compound; space group; system; functional; remark; E_surf [J/m2]
ZrTiFe2; P4/mmm; (110) surface, 4.3 Å film; DFT-PBEsol; -; 2.17
Cd2MgSSe2; Cmc2_1; (010) surface, 7.3 Å thick; HISS; doubtful: it includes the strain energy of another functional's geometry; 0.40